| crystal | symmetry | method | result |
|---|---|---|---|
| Hf₇Pt₈AlGe₈ | F-43m, cubic | r2SCAN meta-GGA | magnetic moment 0.00 μB/atom |
| Zn15Hf16RuO48 | R3 | G0W0 with the Bethe-Salpeter equation (from r²SCAN) | computed optical gap by G0W0 and the Bethe-Salpeter equation 2.31 eV; computed binding energy of the exciton that the optical gap counts 1.08 eV |
| RhHg₄ | Im-3m, cubic | r²SCAN+rVV10 | density 12.53 g/cm³; energy above competing phases -28 meV/atom; cohesive energy 1.82 eV/atom; states at Fermi level 0.45 per eV per atom |
| AgIn₃As₂Te₂ | P-4m2, tetragonal | HSE06 hybrid DFT | computed least direct gap 0.42 eV; computed band gap with spin-orbit coupling 0.25 eV |